DFT results

- Ir7Cd [Fm-3m]: PET-MAD-S 1.6 (machine-learned potential) Hill shear modulus 146.5 GPa, Hill-averaged Young's modulus 371.9 GPa, elastic constant C11 407.1 GPa, elastic constant C12 199.8 GPa, elastic constant C44 184.7 GPa, Poisson's ratio (Voigt–Reuss–Hill average) 0.270